Simulation summary

r2SCAN+D3(BJ) run on arsenic pentaselenide in C2/m, in the unit cell of As₂Te₅ finished: density of states N(E) averaged over approximately EF ± 0.2 eV = 0.309 states/eV per atom
DFT-PBEsol run on Pb2ZnHgTe4 in P2/m, at 4.5 GPa finished: density of states N(E) averaged over approximately EF ± 0.2 eV = 0.276 states/eV per atom
DFT-r2SCAN run on BaCuOS in Pmmm, ε_[001] = +0.75%, uniaxial finished: density of states N(E) averaged over approximately EF ± 0.2 eV = 0.376 states/eV per atom, avg. Fermi velocity vF = 4.585 10⁵ m/s
WC run on AlNi₂Pd in P4/mmm, in the unit cell of PdPt₂Al finished: density of states N(E) averaged over approximately EF ± 0.2 eV = 1.008 states/eV per atom, avg. Fermi velocity vF = 2.295 10⁵ m/s, spin polarization near the Fermi level = -58.07 %, largest local magnetic moment (spin contribution) = 0.330 Bohr magnetons
DFT (LDA) run on MnRhNiIn in Pmmm finished: density of states N(E) averaged over approximately EF ± 0.2 eV = 0.429 states/eV per atom, avg. Fermi velocity vF = 4.304 10⁵ m/s, spin polarization near the Fermi level = -9.11 %, VRH shear modulus G = 73.27 GPa, isotropic Young's modulus in the Voigt–Reuss–Hill (VRH) scheme = 194.3 GPa, largest local magnetic moment (spin contribution) = 3.603 Bohr magnetons
DFT-PBEsol run on Rh₃V in P6₃/mmc finished: density of states N(E) averaged over approximately EF ± 0.2 eV = 0.598 states/eV per atom
DFT-PBEsol run on Hf3ScP2 in P-4m2, on the lattice of Hf3ScAs2 finished: density of states N(E) averaged over approximately EF ± 0.2 eV = 0.674 states/eV per atom
rMS-RPBEl run on Co₈IrNi in P3m1 finished: density of states N(E) averaged over approximately EF ± 0.2 eV = 0.766 states/eV per atom, spin polarization near the Fermi level = -46.18 %, largest local magnetic moment (spin contribution) = 1.824 Bohr magnetons
DFT-r2SCAN run on NiPd₆ in C2/m (remark: doubtful) finished: density of states N(E) averaged over approximately EF ± 0.2 eV = 1.073 states/eV per atom, spin polarization near the Fermi level = -54.99 %
DFT-r2SCAN run on Ba2TiSnS6 in P4mm, -2.4% biaxial strain in the (001) plane, other dimensions held finished: density of states N(E) averaged over approximately EF ± 0.2 eV = 0.174 states/eV per atom, strain energy Es = 15.20 meV/atom, mean in-plane stress σ∥ (positive = tensile) = -3.972 GPa
DFT-PBEsol run on CuZn₇ in Fmmm (remark: doubtful: the k-mesh, or the interpolation on it, may be too coarse) finished: density of states N(E) averaged over approximately EF ± 0.2 eV = 0.303 states/eV per atom
DFT-r2SCAN run on ordered Ta₀.₅Nb₀.₅Pd₂ in Cmmm, (001)-plane biaxial strain: +1% finished: density of states N(E) averaged over approximately EF ± 0.2 eV = 0.537 states/eV per atom, strain energy Es = 4.108 meV/atom, mean in-plane stress σ∥ (positive = tensile) = 3.987 GPa
TM run on GaGeMn₆ in P4/mmm, (100)-plane biaxial strain: +2% finished: density of states N(E) averaged over approximately EF ± 0.2 eV = 0.779 states/eV per atom, spin polarization near the Fermi level = -8.19 %, largest local magnetic moment (spin contribution) = 3.338 Bohr magnetons
DFT (LDA) run on SrNbF6 in Fm-3m, -1.2% uniaxial strain along [110] finished: density of states N(E) averaged over approximately EF ± 0.2 eV = 1.643 states/eV per atom, strain energy Es = 0.153 meV/atom, uniaxial tensile stress (negative in compression) = -0.215 GPa
GFN1-xTB (tight binding) run on CGe₇ in P4̄3m, (111)-plane biaxial strain: -0.8% finished: density of states N(E) averaged over approximately EF ± 0.2 eV = 0.092 states/eV per atom, strain energy Es = 1.282 meV/atom, mean in-plane stress σ∥ (positive = tensile) = -1.222 GPa
DFT-HSE06 run on WGe2 in I4/mmm, +1.2% biaxial strain in the (110) plane finished: density of states N(E) averaged over approximately EF ± 0.2 eV = 0.127 states/eV per atom, strain energy Es = 6.513 meV/atom, mean in-plane stress σ∥ (positive = tensile) = 5.660 GPa
DFT-PBEsol run on Mo₆Ta₂W in C2/m, ε_[001] = -1%, uniaxial finished: density of states N(E) averaged over approximately EF ± 0.2 eV = 0.505 states/eV per atom, strain energy Es = 1.642 meV/atom, uniaxial tensile stress (negative in compression) = -3.232 GPa
DFT-r2SCAN run on Y2Ru3Cu in R-3m, +3.6% biaxial strain in the (0001) plane, other dimensions held finished: density of states N(E) averaged over approximately EF ± 0.2 eV = 1.145 states/eV per atom, strain energy Es = 50.17 meV/atom, mean in-plane stress σ∥ (positive = tensile) = 11.78 GPa
r2SCAN+rVV10 run on C₂SiTi in Pmm2, in the unit cell of PbSiC₂ finished: density of states N(E) averaged over approximately EF ± 0.2 eV = 0.503 states/eV per atom
DFT-PBEsol run on Co₂NiPt in P4/mmm, (001) plane strained biaxially by -2.4%, remaining dimensions unchanged finished: density of states N(E) averaged over approximately EF ± 0.2 eV = 0.985 states/eV per atom, avg. Fermi velocity vF = 3.481 10⁵ m/s, spin polarization near the Fermi level = -54.92 %, largest local magnetic moment (spin contribution) = 1.711 Bohr magnetons, strain energy Es = 25.66 meV/atom, mean in-plane stress σ∥ (positive = tensile) = -15.16 GPa
DFT-PBEsol run on CsCl-type RuTi finished: density of states N(E) averaged over approximately EF ± 0.2 eV = 0.263 states/eV per atom, avg. Fermi velocity vF = 6.899 10⁵ m/s
GAM run on TiCoPtZn in F-43m (remark: not the ground state) finished: density of states N(E) averaged over approximately EF ± 0.2 eV = 0.429 states/eV per atom, avg. Fermi velocity vF = 3.564 10⁵ m/s, spin polarization near the Fermi level = 71.09 %, VRH shear modulus G = 74.77 GPa, isotropic Young's modulus in the Voigt–Reuss–Hill (VRH) scheme = 191.7 GPa, elastic constant C11 = 199.8 GPa
rev-vdW-DF2 run on NbSeSi in P4/nmm, (001)-plane biaxial strain: -1.6% finished: density of states N(E) averaged over approximately EF ± 0.2 eV = 0.447 states/eV per atom, strain energy Es = 7.924 meV/atom, mean in-plane stress σ∥ (positive = tensile) = -4.369 GPa
r2SCAN+rVV10 run on SbInPAs in R3m, at 1 GPa finished: density of states N(E) averaged over approximately EF ± 0.2 eV = 0.159 states/eV per atom, avg. Fermi velocity vF = 4.737 10⁵ m/s
vdW-DF-cx run on LiIr2AgO6 in R3, +2% uniaxial strain along [11-20], other dimensions held finished: density of states N(E) averaged over approximately EF ± 0.2 eV = 0.654 states/eV per atom
DFT-r2SCAN run on Mg2Co2CuO5 in Amm2 (remark: doubtful: the average over energy may be far from the value at the Fermi level itself, and can even change the other way) finished: density of states N(E) averaged over approximately EF ± 0.2 eV = 0.313 states/eV per atom
HISS run on AlHfPdPt in F4̄3m finished: density of states N(E) averaged over approximately EF ± 0.2 eV = 0.386 states/eV per atom, avg. Fermi velocity vF = 6.463 10⁵ m/s
optB88-vdW run on BaCu₂GeSn in I4mm, (001) plane strained biaxially by +2.4%, remaining dimensions unchanged finished: density of states N(E) averaged over approximately EF ± 0.2 eV = 0.418 states/eV per atom
mBEEF run on Al₃Ti₂W in Cmmm finished: density of states N(E) averaged over approximately EF ± 0.2 eV = 0.665 states/eV per atom
DFT-HSE06 run on Fe₃Pt₂Rh in P3m1 finished: density of states N(E) averaged over approximately EF ± 0.2 eV = 0.436 states/eV per atom, spin polarization near the Fermi level = -35.64 %, largest local magnetic moment (spin contribution) = 3.358 Bohr magnetons
DFT (LDA) run on Ag₂BeSe₄Sn in I4̄2m, (001)-plane biaxial strain: +1% finished: density of states N(E) averaged over approximately EF ± 0.2 eV = 0.127 states/eV per atom
WC run on ordered CdS₀.₄Se₀.₆ in I4/mmm, ε_[001] = -1.2%, uniaxial finished: density of states N(E) averaged over approximately EF ± 0.2 eV = 0.232 states/eV per atom, strain energy Es = 1.279 meV/atom, uniaxial tensile stress (negative in compression) = -1.595 GPa